First-principles data

At the DFT (PBEsol) level, In2S (indium sulfide) (P-3m1, #164) shows an energy of formation of -0.30 eV per atom.